Calculated properties

With HSE06, we obtain for a neutral N interstitial in Ta3TiC2Sn2 (space group P3m1) (32-atom cell, from the pure elements) (remark: doubtful: it includes the strain energy of another functional's geometry) a formation energy of 1.64 eV. With r²SCAN, we obtain for a neutral Ca-on-Ga antisite in CaV2Ga4 (space group I4/mmm) (28-atom cell, from the pure elements) a formation energy of 3.23 eV. Calculations on v_Pd^{×} in Zn3Pd (space group C2/m, No. 12) (Pd-rich limit, 32-atom supercell) with HSE06 (remark: doubtful: it includes the strain energy of another functional's geometry) yield a formation energy of 2.06 eV. Calculations on a neutral Ta vacancy (site 2 of 2) in Ta2WMoN4 (space group P2/m) (32-atom cell, from the pure elements) with GGA-PBEsol yield a formation energy of 2.26 eV. With r²SCAN, we obtain for v_Ru^{×} (site 2 of 7) in Ru7Nb2Ta2Ti3 (space group Pm, No. 6) (28-atom supercell, referenced to the pure elements) a formation energy of 2.13 eV. Calculations on Ag_Cu^{×} in CuAgSr2As2 (space group P-6m2, No. 187) (24-atom supercell, referenced to the pure elements) with r2SCAN+D4 yield a formation energy of -0.14 eV. With r²SCAN, we obtain for v_S^{×} (site 2 of 4) in Sn4GeS4Se (space group Cm, No. 8) (30-atom supercell, referenced to the pure elements) (remark: doubtful: it includes the strain energy of another functional's geometry) a formation energy of 1.81 eV. Calculations on Li_i^{×} in half-Heusler IrNbGe (space group F-43m, No. 216) (24-atom supercell, referenced to the pure elements) with r²SCAN yield a formation energy of 0.37 eV.